According to mTASK, Cd3SnS2Se2 [Cmmm] (same cell size and shape as Pb3SnS2Se2) has a density of electronic states g(E) within roughly 0.2 eV on either side of the Fermi level of 0.059 states/eV per atom.
At the LDA level, beta-CoGa ((111) biaxial strain, ε = +3%) shows a density of electronic states g(E) within roughly 0.2 eV on either side of the Fermi level of 0.726 states/eV per atom, an average v_F of 2.660 10⁵ m/s, a strain energy per atom of 25.39 meV per atom and an average in-plane stress (tensile positive) of 11.77 GPa.
At the r2SCAN+D3(BJ) level, 2H-TaS2 ((0001) biaxial strain, ε = -3%) shows a density of electronic states g(E) within roughly 0.2 eV on either side of the Fermi level of 0.702 states/eV per atom, a strain energy per atom of 32.18 meV per atom and an average in-plane stress (tensile positive) of -9.434 GPa.
At the r2SCAN+SOC level, antiperovskite Ca3AuN (+2.4% [001] uniaxial strain) shows a density of electronic states g(E) within roughly 0.2 eV on either side of the Fermi level of 0.407 states/eV per atom, a strain energy per atom of 3.999 meV per atom and a σ_uniaxial (tensile > 0) of 2.334 GPa.
At the HSE12s+SOC level, RuCu5 [R32] shows a density of electronic states g(E) within roughly 0.2 eV on either side of the Fermi level of 0.292 states/eV per atom.
At the r2SCAN level, HfWGa [Imma] shows a density of electronic states g(E) within roughly 0.2 eV on either side of the Fermi level of 0.610 states/eV per atom, an orientationally averaged unscreened plasma frequency of 4.184 eV and an orientationally averaged ρλ figure of merit of 13.44 10⁻¹⁶ Ω m².
At the PBEsol level, Fe3Ir [Pm-3n] shows a density of electronic states g(E) within roughly 0.2 eV on either side of the Fermi level of 1.270 states/eV per atom, a spin polarisation near the Fermi level of -2.58 %, a Hill-averaged shear modulus G_H of 88.03 GPa, a Young's modulus E in the Hill approximation of 227.6 GPa, an elastic modulus C11 of 373.7 GPa and an elastic modulus C12 of 87.50 GPa.
At the vdW-DF2 level, InNbCu4 [F-43m] (remark: doubtful: a missing or small moment may come from starting with too little spin, or none) shows a density of electronic states g(E) within roughly 0.2 eV on either side of the Fermi level of 1.215 states/eV per atom and a maximum spin magnetic moment on a single atom of 0.000 μ_B.
According to PBEsol, PdAuIn [Imma] (on the lattice of NiAuIn) has a density of electronic states g(E) within roughly 0.2 eV on either side of the Fermi level of 0.347 states/eV per atom.
According to HISS, GeSn [Pmna] has a density of electronic states g(E) within roughly 0.2 eV on either side of the Fermi level of 0.014 states/eV per atom.
According to PBEsol, beta-Sn (-0.5% [001] uniaxial strain) has a density of electronic states g(E) within roughly 0.2 eV on either side of the Fermi level of 0.467 states/eV per atom, an average v_F of 12.87 10⁵ m/s, a strain energy per atom of 0.140 meV per atom and a σ_uniaxial (tensile > 0) of -0.400 GPa.
At the rev-vdW-DF2 level, TaCr2 [Fd-3m] (-2% [111] uniaxial strain) shows a density of electronic states g(E) within roughly 0.2 eV on either side of the Fermi level of 1.024 states/eV per atom.
According to SCAN, Sc2SbTe [R-3m] has a density of electronic states g(E) within roughly 0.2 eV on either side of the Fermi level of 0.517 states/eV per atom and an average v_F of 4.877 10⁵ m/s.
At the MS-B86bl level, Mn2PdGe [P4/mmm] shows a density of electronic states g(E) within roughly 0.2 eV on either side of the Fermi level of 0.672 states/eV per atom, an average v_F of 4.110 10⁵ m/s, a spin polarisation near the Fermi level of -12.94 % and a maximum spin magnetic moment on a single atom of 3.801 μ_B.
At the HISS+SOC level, Cd4Zn2Al [I4/mmm] (on the lattice of Au4Zn2Al) shows a density of electronic states g(E) within roughly 0.2 eV on either side of the Fermi level of 0.283 states/eV per atom.
According to PBEsol, SrAg5 [F-43m] (pressure: 2 GPa) (remark: doubtful) has a density of electronic states g(E) within roughly 0.2 eV on either side of the Fermi level of 0.511 states/eV per atom.
At the r2SCAN+SOC level, NbNi [P4/mmm] shows a density of electronic states g(E) within roughly 0.2 eV on either side of the Fermi level of 0.883 states/eV per atom.
At the PBEsol level, LaMn2SbAs [Cmcm] shows a density of electronic states g(E) within roughly 0.2 eV on either side of the Fermi level of 0.682 states/eV per atom, a spin polarisation near the Fermi level of -5.17 % and a maximum spin magnetic moment on a single atom of 2.016 μ_B.
According to WC, Cu2Rh3Al5 [P4/mmm] has a density of electronic states g(E) within roughly 0.2 eV on either side of the Fermi level of 0.278 states/eV per atom.
According to r2SCAN, Mg3Au4Zn [P4/mmm] has a density of electronic states g(E) within roughly 0.2 eV on either side of the Fermi level of 0.263 states/eV per atom.
According to HSE06, KIn2 [Imma] has a density of electronic states g(E) within roughly 0.2 eV on either side of the Fermi level of 0.530 states/eV per atom.
At the HISS level, Zr3C2N [I4/mmm] shows a density of electronic states g(E) within roughly 0.2 eV on either side of the Fermi level of 0.161 states/eV per atom.
At the r2SCAN level, CeFeGe3 [I4mm] (+2% [001] uniaxial strain) (remark: doubtful: the average over energy may be far from the value at the Fermi level itself, and can even change the other way) shows a density of electronic states g(E) within roughly 0.2 eV on either side of the Fermi level of 0.870 states/eV per atom.
According to LDA (VWN), Sn2SSe2Te [P3m1] has a density of electronic states g(E) within roughly 0.2 eV on either side of the Fermi level of 0.237 states/eV per atom.
According to LDA, NbCo2Cu [Fm-3m] (-0.75% biaxial strain in the (001) plane) has a density of electronic states g(E) within roughly 0.2 eV on either side of the Fermi level of 0.357 states/eV per atom, an average v_F of 3.670 10⁵ m/s, a strain energy per atom of 0.162 meV per atom and an average in-plane stress (tensile positive) of -0.186 GPa.
According to r2SCAN, CsCd4Bi3 [P4/mmm] has a density of electronic states g(E) within roughly 0.2 eV on either side of the Fermi level of 0.107 states/eV per atom.
According to r2SCAN, ScRhCuZn [F-43m] has a density of electronic states g(E) within roughly 0.2 eV on either side of the Fermi level of 0.549 states/eV per atom, an average v_F of 5.326 10⁵ m/s, an orientationally averaged unscreened plasma frequency of 5.798 eV and an orientationally averaged ρλ figure of merit of 8.786 10⁻¹⁶ Ω m².
At the HSE06 level, YCoAl2 [Cmcm] shows a density of electronic states g(E) within roughly 0.2 eV on either side of the Fermi level of 0.518 states/eV per atom.
At the LAK level, TiIrPtFe [Pmmm] (remark: doubtful) shows a density of electronic states g(E) within roughly 0.2 eV on either side of the Fermi level of 0.493 states/eV per atom, an average v_F of 4.348 10⁵ m/s, a spin polarisation near the Fermi level of -73.73 % and a maximum spin magnetic moment on a single atom of 3.113 μ_B.
At the HSE06 level, Ir2RhAl3 [Cmmm] (+2% biaxial strain in the (001) plane) shows a density of electronic states g(E) within roughly 0.2 eV on either side of the Fermi level of 0.228 states/eV per atom, a strain energy per atom of 14.67 meV per atom and an average in-plane stress (tensile positive) of 8.623 GPa.
According to optB88-vdW, CoSn2 [Fm-3m] ((001) biaxial strain, ε = -1%) has a density of electronic states g(E) within roughly 0.2 eV on either side of the Fermi level of 0.649 states/eV per atom, an average v_F of 5.011 10⁵ m/s, a strain energy per atom of 1.745 meV per atom and an average in-plane stress (tensile positive) of -1.528 GPa.
At the r2SCAN-L level, B2 CoFe [Pm-3m] ((110) biaxial strain, ε = -2.4%) shows a density of electronic states g(E) within roughly 0.2 eV on either side of the Fermi level of 0.684 states/eV per atom, an average v_F of 4.087 10⁵ m/s, a spin polarisation near the Fermi level of -58.44 %, a maximum spin magnetic moment on a single atom of 2.807 μ_B, a strain energy per atom of 20.46 meV per atom and an average in-plane stress (tensile positive) of -11.18 GPa. In experiments on unstrained CoFe (Pm-3m), the ordered moment is 2.9 μB (for Fe).